First-principles data

## surface reaction Al(iPr-amd)Cl2(a) → AlCl2(a) + iPr-amd(a) on a slab of Al-terminated Ni2Al3(10-11), iPr-amd: N,N'-diisopropylacetamidinate
rev-vdW-DF2 results
remark: this method puts whole depositions too far uphill
Δ_rE for separately adsorbed species: -0.47 eV

## (111)-oriented silicon in which every top surface atom carries one H atom, etch step (*Si)3SiBr + HCl(g) → (*Si)2SiBrCl + *SiH (HCl breaking the Si-Si back bond), in-plane cell area of 1.15 nm²
RPBE//r2SCAN+rVV10 results
remark: not checked against measurements; other bonds change too; the product probably lies well above its usual form
reaction energy ΔE_r (product relative to isolated reactants): 1.87 eV

## the reaction SiBrN(CH3)2* → N(CH3)2* + SiBr* on Mo/Si-terminated tetragonal MoSi2(110)
r2SCAN+rVV10//rev-vdW-DF2 results
remark: not checked against measurements
Δ_rE for separately adsorbed species: 0.53 eV

## elementary step *HCOOH → *CHOH + *O on Rh(111) in the presence of 1.9 adsorbed MeCp per nm², A = 1.57 nm²
RPBE//rev-vdW-DF2 results
remark: not checked against measurements
Δ_rE for separately adsorbed species: 0.33 eV

## surface reaction IrF6* + H* ⟶ IrF5* + HF* on the Ir(100) slab
rev-vdW-DF2 results
remark: this method puts whole depositions too far uphill
Δ_rE for separately adsorbed species: -0.97 eV

## β-Si3N4(0001) with 6.0 NH2 and 6.0 NH per nm², etch step (*N)2(*NH)Si(OCH3) + HCl(g) → (*N)2(*NH)SiCl + CH3OH(g) (HCl replacing OCH3), 1.50 nm² cell
HSE06-D3(BJ)//r2SCAN+rVV10 with a ωB97M-V cluster correction results
remark: not checked against measurements
E(separated products) − E(separated reactants): 0.06 eV
reaction energy before product desorption (relative to isolated reactants): -0.28 eV
desorption energy E_des of the volatile product: 0.35 eV

## dissociation step *CCHCHCHCC → *CCHCHCHC + *C on the (110) facet of RuAl terminated by both Al and Ru
optB88-vdW//rev-vdW-DF2 results
remark: not checked against measurements
Δ_rE for separately adsorbed species: -0.53 eV

## reaction Ti(CH3)Cp2* → Ti(CH3)(Cp)* + (Cp)* on Si-terminated C49-TiSi2(021) (axes a < c < b)
optB88-vdW//rev-vdW-DF2 results
remark: this method puts whole depositions too far uphill
Δ_rE for separately adsorbed species: -0.58 eV

## bond-breaking step N2H4* → NH2NH* + H* on oxygen-precovered ruthenium (0001), 5.9 O nm⁻², A = 1.02 nm²
r2SCAN+rVV10//rev-vdW-DF2 results
remark: not checked against measurements
Δ_rE for separately adsorbed species: -0.34 eV

## otherwise clean germanium(001)-2×1, strained by +1.5% in-plane, reaction SiH2Cl* → SiH2* + Cl* (decomposition of an adsorbed fragment; the group's Cl moves to a surface Ge atom that is three or more bonds from its site, and its Si atom bonds to a surface Ge atom that is two bonds from its site) at the two atoms of one dimer (Ge-SiH2Cl and Ge-Cl), surface supercell of 2.64 nm²
r2SCAN+rVV10 results
remark: not checked against measurements; a state with two lone dangling bonds may have a lower, spin-polarized form
reaction energy, E(products) − E(reactants): 0.33 eV

## decomposition of adsorbed HCN to adsorbed CN and adsorbed H on silicon-terminated HfSi(210) (indexed with b < c < a)
optB88-vdW//rev-vdW-DF2 results
remark: not checked against measurements
Δ_rE for separately adsorbed species: 0.13 eV

## SiH3CH3(ads) → SiH2CH3(ads) + H(ads) on Si-terminated PtSi(011), axes b < a < c, at an F precoverage of 5.1 nm⁻², A = 1.58 nm²
rev-vdW-DF2 results
remark: not checked against measurements; it may split as it lands
Δ_rE for separately adsorbed species: 0.02 eV

## glassy La2Si2O7, reaction Si-O + HF → Si-F + H-O of one molecule with one Si-O bond, attack on the Si of one SiO4 unit, at a 1.64 Å bond selected for a low-lying product, leaving O shared by 1 Si and 2 La at 96° and 108° to that bond
r2SCAN on r2SCAN+rVV10 geometries results
remark: the same calculation in r2SCAN+rVV10 missed its lab check on reaction energies; a learned potential made the glass; other bonds change too; the search is unsure in glasses with a metal
reaction energy ΔE referenced to the isolated molecule and the bare glass, negative if favorable: -1.17 eV

## reaction NiCl2* + SiH3* → NiCl* + SiH3Cl* on Ni/Si-terminated NiSi(010) (axes b < a < c)
rev-vdW-DF2 results
remark: this method puts whole depositions too far uphill; a pose with a barely broken bond is lower
Δ_rE for separately adsorbed species: -0.02 eV

## bond scission in Mo(NH2)(CO)4* to give Mo(CO)4* and NH2* on a β-Mo2N(001) slab terminated by Mo and N atoms
optB88-vdW//rev-vdW-DF2 results
remark: this method puts whole depositions too far uphill; a ligand is bound by another atom than usual; a bond is so stretched that an adsorbate may be little more than its pieces
Δ_rE for separately adsorbed species: 0.48 eV

## AlCl2* → AlCl* + Cl* step on Al-terminated D0₂₃-ZrAl3(110)
optB88-vdW//rev-vdW-DF2 results
remark: this method puts whole depositions too far uphill
Δ_rE for separately adsorbed species: 0.12 eV

## reaction MoO2(acac)2* + O* → MoO2(CH3C(O)CHC(CH2)O)(acac)* + OH* on Mo(321), acac: acetylacetonate
optB88-vdW//rev-vdW-DF2 results
remark: this method puts whole depositions too far uphill
Δ_rE for separately adsorbed species: -0.51 eV

## the reaction AlH(CH3)2* → Al(CH3)2* + H* on Al/Ni-terminated NiAl(110) precovered with 5.3 CH3 per nm², 0.94 nm² cell
optB88-vdW//rev-vdW-DF2 results
remark: this method puts whole depositions too far uphill
Δ_rE for separately adsorbed species: 0.00 eV

## H-covered Ge(111) surface, apart from the reacting sites, reaction Cl* + H* → HCl(g) (recombinative desorption) at two neighbouring top atoms (Ge-Cl and Sn-H), surface supercell of 1.25 nm²
rev-vdW-DF2//r2SCAN+rVV10 results
remark: not checked against measurements
overall reaction energy, products separated: 1.53 eV

## glassy As2Se3, reaction As-As + HCl → As-Cl + H-As of one molecule with one As-As bond, at one 2.53 Å bond picked for a low product, with the attacked As bonded to 2 Se and 1 As, and the leaving As to 1 Se and 2 As at angles of 85° and 95° to the bond
PBE0-D3(BJ) on r2SCAN+rVV10 geometries results
remark: the same calculation in r2SCAN+rVV10 missed its lab check on reaction energies; a learned potential made the glass
reaction energy ΔE referenced to the isolated molecule and the bare glass, negative if favorable: -0.21 eV

## borophosphosilicate glass (Si28B6P4O75, B:P:Si = 3:2:14), reaction Si-O + HCl → Si-Cl + H-O of one molecule with one Si-O bond, at a typical Si–O–Si linkage of 147°, breaking bond 1.61 Å, target Si bonded to 4 O, leaving O to 2 Si
rev-vdW-DF2 on r2SCAN+rVV10 geometries results
remark: the same calculation in r2SCAN+rVV10 missed its lab check on reaction energies; the glass is a bond-switching model
reaction energy ΔE referenced to the isolated molecule and the bare glass, negative if favorable: 1.23 eV

## amorphous SiO2 with 4.1 OH per nm², reaction O-H* + (O)2Ta(NMe2)3* → (O)3Ta(NMe2)2* + HNMe2 (later ligand exchange; following O-H* + Ta(NMe2)5 → O-Ta(NMe2)4* + HNMe2 and then O-H* + O-Ta(NMe2)4* → (O)2Ta(NMe2)3* + HNMe2; the grafted Ta is bonded to two O of the surface), 1.45 nm² cell
rev-vdW-DF2//r2SCAN+rVV10 results
remark: not checked against measurements; one patch of a glass that a learned potential made
energy of reaction including desorption of the gaseous product: 0.53 eV
reaction energy to the bound products, pre-desorption: -0.20 eV
E_des of the gas-phase product: 0.73 eV

## the reaction Al(Me-amd)Cl2* → AlCl2* + Me-amd* on Al/Cu-terminated η2-CuAl(001) (axes b < c < a), Me-amd: N,N'-dimethylacetamidinate
rev-vdW-DF2 results
remark: this method puts whole depositions too far uphill
Δ_rE for separately adsorbed species: -0.06 eV

## the reaction CH2NH* → CH2N* + H* on Si/Ti-terminated Ti5Si3(0001)
rev-vdW-DF2 results
remark: not checked against measurements; the program warned about an electronic state
Δ_rE for separately adsorbed species: -1.58 eV